Calculated properties

Task: estimate the r²SCAN result for BiSc3 (Pm-3m).
Answer: largest atom-resolved magnetic moment 0.82 Bohr magnetons, μ_0M_s 0.42 T, magnitude of the spin polarization at the Fermi level 44 % and ferromagnetic stabilization energy relative to the lowest competing magnetic order 57 meV per magnetic atom